Computed values

[DD-PBE0 on HSE06 geometries] InGaZnO4 (P2/m), Re on Ga's site, Ga and Zn ordered in rows, charge +1, spin 3/2, about C1 symmetry, nucleus: In with 6 O at 2.13 to 2.25 Å, 3.7 Å from the atom with the most spin (remark: the isotropic part lacks core polarization): isotropic ¹¹⁵In hyperfine coupling a = 27.1 MHz, axial ¹¹⁵In hyperfine coupling b (A∥ = a + 2b) = 1.44 MHz
[r²SCAN+rVV10] pristine Ru(0001) slab, gain peak (mostly the antisymmetric C-H stretch of CH3 bonded to C; the lower in wavenumber of 2 such) in the infrared difference spectrum (after less before, reacting groups only, field normal to the surface, 20 cm-1 line width) of the step SiH3(NiPr2) → SiH3* + NiPr2*, 1.0 nm² supercell (remark: such values missed their lab check in r2SCAN+rVV10; the product may have lower forms): harmonic wavenumber = 3101 cm-1
[r2SCAN meta-GGA] InGaZnO4 (R3m) with Sn on 25% of the Zn sites (3.1×10²¹ cm⁻³), crystal with Ga and Zn in separate layers, periodic array of neutral dopants, at the undoped r2SCAN lattice, site symmetry m, no spin-orbit coupling (remark: not checked against measurements; the host is distorted throughout the cell; another form is close in energy, and other methods may prefer it): calculated mean energy of the Sn s level in the gap (above the valence band edge) = 2.47 eV, calculated bottom of the Sn s level in the gap (above the valence band edge) = 2.01 eV, calculated top of the Sn s level in the gap (above the valence band edge) = 2.69 eV, filling of the Sn s level in the gap = 100 %, share on Sn of the Sn s level in the gap = 30 %
[harmonic transition-state theory on rev-vdW-DF2] reaction AlH3(N(CH3)3)* → AlH3* + N(CH3)3* on Al-terminated Al3Ti(110) precovered with 15.0 F per nm², 1.4 nm² surface supercell (remark: this method missed its lab check on clean surfaces' barriers; the surface itself rearranges; counts from the reactant's rearranged layer; may include a further rebuilding of the surface; may be too fast, as any rise to the separated fragments isn't counted): log10 of the reaction probability per collision from the gas (300 °C, if the layer doesn't block it) = -10.4